Calculated properties

BN [F-43m], Si on B's site next to interstitial H, charge +1, spin 1/2, about C3v symmetry, nucleus: N with 3 B at 1.56 to 1.59 Å and 1 Si at 1.70 Å, 1.97 Å from the atom with the most spin, mean of 3 alike / r2SCAN on HSE06 geometries (remark: this charge is never the stable one) / ¹⁴N quadrupole coupling constant e²qQ/h: -0.62 MHz / net spin within the atom's Voronoi cell: 0.054 electrons